DFT results

According to Boltzmann equation in r2SCAN, ordered Mg0.125Cd0.875O [P3m1] has a ratio of the best direction's lattice thermal conductivity to the worst's at 300 K by the Boltzmann equation in r2SCAN of 1.39, a lattice thermal conductivity in its worst direction at 300 K by the Boltzmann equation in r2SCAN of 5.51 W/(m K), a mean width of the phonons, as a share of their frequency, at 300 K by the Boltzmann equation in r2SCAN of 1.52 % and a mean lattice thermal conductivity at 300 K by the Boltzmann equation in r2SCAN of 6.23 W/(m K).